Computed values

At the r2SCAN meta-GGA level, Ga3Sr2Ba2 in C2/m, #12 shows a colour CIELAB (L*) of 78, a colour CIELAB (a*) of 0.00, a colour CIELAB (b*) of 5 and a colour CIELAB (C*) of 5.
According to r2SCAN meta-GGA, Pd2BaGe2 in P4/nmm, #129 has a colour CIELAB (L*) of 83, a colour CIELAB (a*) of -6, a colour CIELAB (b*) of 21 and a colour CIELAB (C*) of 22.
According to r2SCAN meta-GGA, SrMnNiP2 in I-4m2 has a colour CIELAB (L*) of 69, a colour CIELAB (a*) of -3, a colour CIELAB (b*) of 5 and a colour CIELAB (C*) of 6.
At the r2SCAN meta-GGA level, ZnCu4Ge in Cmcm, #63 shows a colour CIELAB (L*) of 88, a colour CIELAB (a*) of -1, a colour CIELAB (b*) of 6 and a colour CIELAB (C*) of 6.
According to r2SCAN meta-GGA, La2Au2Al3 in C2/m has a colour CIELAB (L*) of 81, a colour CIELAB (a*) of 0.00, a colour CIELAB (b*) of 3 and a colour CIELAB (C*) of 3.
At the r2SCAN meta-GGA level, Ga6Nb10N in P-31m, #162 shows a colour CIELAB (L*) of 79, a colour CIELAB (a*) of 0.00, a colour CIELAB (b*) of 4 and a colour CIELAB (C*) of 4.
According to r2SCAN meta-GGA, AlY7 in Fm-3m, #225 has a colour CIELAB (L*) of 80, a colour CIELAB (a*) of 1, a colour CIELAB (b*) of 8 and a colour CIELAB (C*) of 8.
According to r2SCAN meta-GGA, Al6Pt3Ca in P2_1/m, #11 has a colour CIELAB (L*) of 76, a colour CIELAB (a*) of 3, a colour CIELAB (b*) of 9 and a colour CIELAB (C*) of 9.
According to r2SCAN meta-GGA, VMo5Si2 in P-4m2 has a colour CIELAB (L*) of 82, a colour CIELAB (a*) of 0.00, a colour CIELAB (b*) of 2 and a colour CIELAB (C*) of 2.
According to r2SCAN meta-GGA, Sn6Au2Ag in C2/m, #12 has a colour CIELAB (L*) of 88, a colour CIELAB (a*) of -1, a colour CIELAB (b*) of 1 and a colour CIELAB (C*) of 1.
According to r2SCAN meta-GGA, Nb2Hf3Ge3 in P6_3/mcm, #193 has a colour CIELAB (L*) of 78, a colour CIELAB (a*) of -2, a colour CIELAB (b*) of 6 and a colour CIELAB (C*) of 6.
At the r2SCAN meta-GGA level, Zr3Mn2Fe in P4/mmm shows a colour CIELAB (L*) of 73, a colour CIELAB (a*) of 2, a colour CIELAB (b*) of 0.00 and a colour CIELAB (C*) of 2.